[r²SCAN on r²SCAN+rVV10 geometries] (2×2)-O_hcp/Ru(0001) at θ_O = 0.25, surface Ru atom (bonded to H and 9 Ru, and to Si of the adsorbate; 1.2 Å below the adsorbate-free surface's top heavy atom) beside reacted SiH2Cl2 (split into ClHSi (on O and Ru), H (on Ru) and Cl (on Ru)), adsorbate coverage of 0.99 per nm² (remark: other products may be lower): Bader atomic charge q(Ru) in the electronic ground state = -0.31 e, atoms-in-molecules (AIM) charge on Ru with the core vacancy present and its charge counted = -0.60 e